Simulation summary

Calculations on a pair made of an yttrium-on-hafnium substitution and a lutetium-on-hafnium substitution (Y_Hf–Lu_Hf) in monoclinic HfO2 (P21/c, no. 14) (charge -1, spin 1/2, about C1 symmetry, nucleus: O with 3 Hf at 2.05 to 2.16 Å, 2.65 Å from the atom with the most spin) with HSE06 hybrid DFT (remark: this charge is never the stable one) yield a principal ¹⁷O hyperfine value (smallest in size) of -1.10 MHz, a principal ¹⁷O hyperfine value (middle in size) of -1.54 MHz, a principal ¹⁷O hyperfine value (largest in size) of -44.4 MHz and a core-polarization part of the isotropic ¹⁷O hyperfine coupling of 12.1 MHz.
With HSE06 hybrid DFT, we obtain for Ga on Ge's site in rutile GeO2 (P42/mnm) (charge 0, spin 1/2, about Cs symmetry, nucleus: O with 3 Ge at 1.89 to 1.90 Å, 2.64 Å from the atom with the most spin, mean of 2 alike) a principal ¹⁷O hyperfine value (smallest in size) of 1.68 MHz, a principal ¹⁷O hyperfine value (middle in size) of 2.02 MHz, a principal ¹⁷O hyperfine value (largest in size) of -15.8 MHz and a core-polarization part of the isotropic ¹⁷O hyperfine coupling of 4.58 MHz.
With HSE06 hybrid DFT, we obtain for a pair made of an yttrium-on-lanthanum substitution and a silicon-on-lanthanum substitution (Y_La–Si_La) in hexagonal La2O3 (P-3m1, no. 164) (charge 0, spin 1/2, about Cs symmetry, nucleus: O with 1 Y at 2.19 Å and 3 La at 2.35 to 2.43 Å, 2.19 Å from the atom with the most spin, mean of 2 alike) (remark: this charge is never the stable one) a principal ¹⁷O hyperfine value (smallest in size) of 0.20 MHz, a principal ¹⁷O hyperfine value (middle in size) of 0.40 MHz, a principal ¹⁷O hyperfine value (largest in size) of -13.9 MHz and a core-polarization part of the isotropic ¹⁷O hyperfine coupling of 3.48 MHz.
Calculations on a pair made of a silicon-on-aluminum substitution and a germanium-on-aluminum substitution (Si_Al–Ge_Al) in alpha-Al2O3 (R-3c, no. 167) (charge +1, spin 1/2, about C1 symmetry, nucleus: O with 3 Al at 1.85 to 1.98 Å and 1 Ge at 1.95 Å, 1.95 Å from the atom with the most spin) with HSE06 hybrid DFT (remark: this charge is never the stable one) yield a principal ¹⁷O hyperfine value (smallest in size) of -129 MHz, a principal ¹⁷O hyperfine value (middle in size) of -129 MHz, a principal ¹⁷O hyperfine value (largest in size) of -192 MHz and a core-polarization part of the isotropic ¹⁷O hyperfine coupling of 15.3 MHz.
With HSE06 hybrid DFT, we obtain for a pair made of the zinc vacancy and a sulfur-on-oxygen substitution (V_Zn–S_O) in ZnO (charge -1, spin 1/2, about Cs symmetry, nucleus: O with 4 Zn at 1.96 to 1.99 Å, 3.59 Å from the atom with the most spin, mean of 2 alike) (remark: this charge is never the stable one) a principal ¹⁷O hyperfine value (smallest in size) of -0.42 MHz, a principal ¹⁷O hyperfine value (middle in size) of -0.47 MHz, a principal ¹⁷O hyperfine value (largest in size) of -12.1 MHz and a core-polarization part of the isotropic ¹⁷O hyperfine coupling of 3.30 MHz.
Calculations on a pair made of the gallium vacancy and a calcium-on-gallium substitution (V_Ga–Ca_Ga) in beta-Ga2O3 (charge -1, spin 1/2, on the Ga site with 4 O at a mean 1.84 Å and the Ga site with 6 O at a mean 2.00 Å, about C1 symmetry, nucleus: O with 1 O at 1.30 Å, 1 Ga at 2.18 Å and 1 Ca at 2.37 Å, with the most spin) with HSE06 hybrid DFT yield a principal ¹⁷O hyperfine value (smallest in size) of 36.8 MHz, a principal ¹⁷O hyperfine value (middle in size) of 40.3 MHz, a principal ¹⁷O hyperfine value (largest in size) of -219 MHz and a core-polarization part of the isotropic ¹⁷O hyperfine coupling of 70.6 MHz.
Calculations on a manganese-on-zirconium substitution (Mn_Zr) in monoclinic ZrO2 (P21/c, no. 14) (charge +2, spin 1/2, about C1 symmetry, nucleus: O with 1 Mn at 2.00 Å and 3 Zr at 2.21 to 2.64 Å, 2.0 Å from the atom with the most spin) with HSE06 hybrid DFT (remark: the ground state is unsure; may be spin-contaminated) yield a principal ¹⁷O hyperfine value (smallest in size) of -6.75 MHz, a principal ¹⁷O hyperfine value (middle in size) of 18.7 MHz, a principal ¹⁷O hyperfine value (largest in size) of 34.0 MHz and a core-polarization part of the isotropic ¹⁷O hyperfine coupling of -12.2 MHz.
With HSE06 hybrid DFT, we obtain for the silicon vacancy (V_Si) in hafnon (HfSiO4) (charge +2, spin 2, about Cs symmetry, nucleus: O with 1 O at 1.32 Å and 1 Hf at 2.27 Å, 6.44 Å from the atom with the most spin) (remark: a lower, rearranged state exists; the state is in doubt) a principal ¹⁷O hyperfine value (smallest in size) of 9.83 MHz, a principal ¹⁷O hyperfine value (middle in size) of 11.9 MHz, a principal ¹⁷O hyperfine value (largest in size) of -60.4 MHz and a core-polarization part of the isotropic ¹⁷O hyperfine coupling of 19.9 MHz.
With HSE06 hybrid DFT, we obtain for a pair made of a nitrogen-on-oxygen substitution and an aluminum-on-magnesium substitution (N_O–Al_Mg) in MgO (charge +1, spin 1/2, about C2v symmetry, nucleus: O with 6 Mg at 2.10 to 2.14 Å, 2.93 Å from the atom with the most spin, mean of 2 alike) a principal ¹⁷O hyperfine value (smallest in size) of -3.34 MHz, a principal ¹⁷O hyperfine value (middle in size) of -3.35 MHz, a principal ¹⁷O hyperfine value (largest in size) of -26.3 MHz and a core-polarization part of the isotropic ¹⁷O hyperfine coupling of 6.23 MHz.
Calculations on a pair made of a titanium-on-hafnium substitution and a carbon-on-oxygen substitution (Ti_Hf–C_O) in ZrHfO4 (Pc, no. 7) (polar orthorhombic phase, Hf and Zr in alternate (001) planes, charge -1, spin 1/2, on the O site with 2 Hf and 1 Zr at a mean 2.11 Å, about C1 symmetry, nucleus: O with 1 Hf at 2.02 Å, 1 Ti at 2.09 Å and 1 Zr at 2.14 Å, 2.67 Å from the atom with the most spin) with HSE06 hybrid DFT (remark: this charge is never the stable one) yield a principal ¹⁷O hyperfine value (smallest in size) of -4.54 MHz, a principal ¹⁷O hyperfine value (middle in size) of -4.67 MHz, a principal ¹⁷O hyperfine value (largest in size) of -23.5 MHz and a core-polarization part of the isotropic ¹⁷O hyperfine coupling of 4.93 MHz.
With HSE06 hybrid DFT, we obtain for a nitrogen-on-oxygen substitution (N_O) in bixbyite In2O3 (Ia-3, no. 206) (charge +2, spin 1/2, about C1 symmetry, nucleus: O with 1 N at 1.39 Å and 2 In at 2.21 to 2.48 Å, 1.39 Å from the atom with the most spin) a principal ¹⁷O hyperfine value (smallest in size) of 18.4 MHz, a principal ¹⁷O hyperfine value (middle in size) of 21.9 MHz, a principal ¹⁷O hyperfine value (largest in size) of -120 MHz and a core-polarization part of the isotropic ¹⁷O hyperfine coupling of 38.4 MHz.
Calculations on a pair made of an interstitial lithium atom and a magnesium-on-silicon substitution (Li_i–Mg_Si) in quartz (SiO2) (P3221, no. 154) (charge 0, spin 1/2, about C1 symmetry, nucleus: O with 2 Si at 1.60 to 1.63 Å, 2.53 Å from the atom with the most spin) with HSE06 hybrid DFT yield a principal ¹⁷O hyperfine value (smallest in size) of 0.14 MHz, a principal ¹⁷O hyperfine value (middle in size) of 0.39 MHz, a principal ¹⁷O hyperfine value (largest in size) of -28.8 MHz and a core-polarization part of the isotropic ¹⁷O hyperfine coupling of 7.72 MHz.